Simulation summary

formula, system, functional, remark, result
fluorite-type Ga₂Au, -, r²SCAN, not checked against measurements, "S_F,open/S_F,total 93 %; closed electron pocket share of the Fermi surface area 7 %"
Si substituting for Co at the coincidence interface of B20 CoSi(001) with Ti(0001), "one antisite atom per 1.15 nm², matched at 6:15 surface cells, rotated by 0°, Ti strained by 3.4% and -0.5%", r²SCAN, "this method missed its lab check; an idealized interface, with no sites tried inside the Ti; the partner has distorted; a lower, rearranged form isn't counted; may not be fully relaxed; the host has moments that may be an artifact; the interface was relaxed in a higher electronic state; the conductor would break within itself first", "Rice–Wang change in the work of separation per antisite atom on the CoSi fracture surface (negative if embrittling) -0.31 eV; change in work of separation normalised per unit area, antisite on the CoSi fracture surface -0.04 J/m²"